Computed values

compound & system & theory & remark & result \\
\hline
a Si vacancy with added 3 H near the interface of SiO2 on the polar faces of 4H-SiC & 3.2 Å into the 4H-SiC from interface 1, the Si face, (0001), of 4H-SiC against SiO2 & hybrid DFT (HSE06) & one site in one model; not checked against measurements & binding energy against dissociation into 3 free H atoms (positive = bound), with charge -1 conserved 12.43 eV; binding energy (positive if bound) relative to 3 free H atoms (Fermi level at the CBM of 4H-SiC) 11.02 eV \\
In-deficient site (V_In) with 3 H added, close to the a-Al$_2$O$_3$/a-In$_3$GaZn$_2$O$_8$ interface & 2.3 angstroms inside the In$_3$GaZn$_2$O$_8$ (amorphous) from interface 1 & HISS & one site in one model; the defect moves or rebonds away from this site; not checked against measurements & binding energy against dissociation into 3 free H atoms (positive = bound), with charge +1 conserved 12.91 eV; binding energy against dissociation into 3 free H atoms (positive = bound), at E$_F$ = E$_V$ + E$_g$/2 of amorphous In$_3$GaZn$_2$O$_8$ 13.64 eV \\
Si vacancy with added 3 H near the interface of SiO2 on Si(001) (model 3) & located in Si, interface 1 at a distance of 3.4 Å & HISS & one site in one model; includes a wider rearrangement of the stack; not checked against measurements & binding energy against dissociation into 3 free H atoms (positive = bound), with charge -1 conserved 9.16 eV; binding energy (positive if bound) relative to 3 free H atoms (Fermi level at the CBM of Si) 9.16 eV \\
Ga vacancy with added 3 H near the interface of amorphous SiO2 on amorphous InGaZnO4 (model 2) & 2.4 angstroms inside the InGaZnO$_4$ (amorphous) from interface 1 & HISS & one site in one model; the defect moves or rebonds away from this site; includes a wider rearrangement of the stack; not checked against measurements & binding energy against dissociation into 3 free H atoms (positive = bound), with charge 0 conserved 13.51 eV; passivation energy gain relative to 3 free H atoms (positive = bound), for the Fermi level at E$_C$ in a-InGaZnO$_4$ 9.89 eV \\
near-interface Ga vacancy with 3 added H in an amorphous HfO$_2$/amorphous InGa$_3$Zn$_2$O$_8$ stack & 3.0 angstroms inside the InGa$_3$Zn$_2$O$_8$ (amorphous) from interface 1 & hybrid DFT (HSE06) & one site in one model; the defect moves or rebonds away from this site; includes a wider rearrangement of the stack; not checked against measurements & binding energy against dissociation into 3 free H atoms (positive = bound), with charge +3 conserved 14.86 eV; total detachment energy of 3 H to free atoms, Fermi level at the valence band edge of amorphous InGa$_3$Zn$_2$O$_8$ 14.86 eV \\